Calculated properties

ZnHg3S4 (Amm2) by r2SCAN => lowest optical phonon at the zone centre (negative if imaginary) 14.34 cm⁻¹
Cd4Zn2SeS3Te2 (C2), -3% biaxial strain in the (001) plane by HSE06 => lowest optical phonon at the zone centre (negative if imaginary) 36.15 cm⁻¹
BaSrZn2SiSn (P3m1) by PET-MAD-S 1.6 (machine-learned potential) => lowest optical phonon at the zone centre (negative if imaginary) 68.70 cm⁻¹
Mg2Pd2Zn (Immm) by HSE06 => lowest optical phonon at the zone centre (negative if imaginary) 60.97 cm⁻¹
W2Mo3 (I4/mmm) by PBEsol => lowest optical phonon at the zone centre (negative if imaginary) 108.8 cm⁻¹, resistivity from phonons at 300 K (in the basal plane) 5.568 μΩ cm, resistivity from phonons at 300 K (along c) 5.952 μΩ cm, electron-phonon coupling constant λ 0.371, electrons' mean free path at 300 K 13.84 nm
Hf4Cr (I4/m) by r2SCAN => lowest optical phonon at the zone centre (negative if imaginary) 36.25 cm⁻¹
chalcopyrite MgSiAs2, +0.8% biaxial strain parallel to (100) by r2SCAN => lowest optical phonon at the zone centre (negative if imaginary) 86.25 cm⁻¹, mean lattice thermal conductivity at 300 K 21.73 W/(m K), lattice thermal conductivity across the c axis at 300 K 21.53 W/(m K), lattice thermal conductivity along the c axis at 300 K 22.15 W/(m K), mean lattice thermal conductivity at 300 K with a single isotope of each element 21.99 W/(m K)
Si2CN4 (Aea2), -2.4% [100] uniaxial strain by r2SCAN => lowest optical phonon at the zone centre (negative if imaginary) 99.11 cm⁻¹
HfCoNiSi2 (I-4m2) by HSE12 => lowest optical phonon at the zone centre (negative if imaginary) 137.7 cm⁻¹
rhombohedral Al4C3 (R-3m), +3.6% [0001]/[11-20] shear strain by PBEsol0 => lowest optical phonon at the zone centre (negative if imaginary) 172.5 cm⁻¹
W3Rh5 (Amm2), under 1.5 GPa pressure by PBEsol => lowest optical phonon at the zone centre (negative if imaginary) 102.2 cm⁻¹
Cs2PbSb2 (Ibam) by HSE06 => lowest optical phonon at the zone centre (negative if imaginary) 28.68 cm⁻¹
MnAl2 (P4/mmm) by HSE06 (remark: doubtful) => lowest optical phonon at the zone centre (negative if imaginary) 154.6 cm⁻¹
Zn2Hg4Se3S3 (P1) by r2SCAN => lowest optical phonon at the zone centre (negative if imaginary) 23.42 cm⁻¹
FePt2Ni (P4/mmm), -0.5% biaxial strain parallel to (001) by EAM (force field) => lowest optical phonon at the zone centre (negative if imaginary) 101.2 cm⁻¹
TiNiCuSi2 (I-4m2), on the lattice of ZrNiCuSi2 by r2SCAN => lowest optical phonon at the zone centre (negative if imaginary) 138.6 cm⁻¹